DFT results

compound & case & functional & remark & result \\
\hline
a shorted capacitor of polar (Pca21) Hf0.5Zr0.5O2 (001) between Pt(111) electrodes & 8 cation planes thick, ordered alloy, fcc Pt strained to fit the film, abrupt single-domain model, polarization counted from cubic fluorite & TASK on r²SCAN+rVV10 geometries & not checked against measurements; the electrode is strained by up to 5.7%; an electrode reconstructed & out-of-plane electric field in the film (negative if it opposes the polarization) 2.4 MV/cm \\
amorphous In-Zn oxide (In:Zn = 5:1) & In atom (bonded to 6 O at 2.10 to 2.42 Å), defect-free, quenched sample 3 & HSE06 on r²SCAN geometries & such values missed their lab check, which had only other elements; a learned potential made the glass; the sign means little, as η is near 1 & quadrupole coupling C_Q of ¹¹⁵In 114 MHz \\
an O vacancy near the interface of HfO2/SiO2 on Si0.75Ge0.25(001) strained to Si & 1.2 Å into the amorphous SiO2 from interface 1, the upper (001) face of Si0.75Ge0.25 against SiO2, total charge 0, reaction: Si-Si + HF → Si-F + H-Si & r²SCAN+rVV10 & one path at one site in one model; may include a change elsewhere in the stack; not checked against measurements & energy of the initial state relative to the neutral site alone and HF in the gas -0.45 eV; energy of the transition state relative to the neutral site alone and HF in the gas 0.48 eV; energy of the final state relative to the neutral site alone and HF in the gas -2.73 eV \\
heavily doped BAs (F-43m) with 1.56% substitution of As by Se ([Se] = 5.7×10²⁰ cm⁻³) & periodic dopants in the neutral charge state, lattice vectors of the r2SCAN-relaxed undoped host, spin-orbit effects omitted & HSE06 on r²SCAN geometries & not checked against measurements & Fermi level above the conduction band edge 0.184 eV \\